First-principles data

Q: What does transition-state theory on optB88-vdW//r2SCAN+rVV10 give for the reaction [C4H9S]* + Ru(EtCp)(dmpd) → dmpd* + [C4H9S]Ru(EtCp) (Ru(EtCp)(dmpd) = (2,4-dimethylpentadienyl)(ethylcyclopentadienyl)ruthenium) at a full inhibitor layer of butanethiol (bound by BuSH → C4H9S* + ½ H2; 5.6 per nm²), less one molecule per cell, on TiN(100) (clean surface) (lateral cell area 1.78 nm², under 10 Pa of gas) (remark: not checked against measurements; from a constrained structure, not a true saddle; the reference layer relaxed to a lower form; with estimated vibrations)?
A: The log10 of the reactive sticking coefficient at 250 °C is -55.0.

Q: What does transition-state theory on ωB97M-V//r2SCAN+rVV10 give for the reaction O-H* + Ru(EtCp)(dmpd) → O-Ru(dmpd)* + EtCpH (first ligand exchange; dmpd = 2,4-dimethylpentadienyl) on α-cristobalite SiO2(101) with 4.9 single silanols per nm² (1.63 nm² cell) (remark: r2SCAN+rVV10 missed its lab check on barriers; the products lie above the transition state)?
A: The common logarithm of the rate constant in s⁻¹ for the adsorbed reactant to cross the barrier at 100 °C is -13.6, the common logarithm of the rate constant in s⁻¹ for the adsorbed reactant to cross the barrier at 200 °C is -8.1, the common logarithm of the rate constant in s⁻¹ for the adsorbed reactant to cross the barrier at 300 °C is -4.5 and the common logarithm of the rate constant in s⁻¹ for the adsorbed reactant to cross the barrier at 400 °C is -1.9.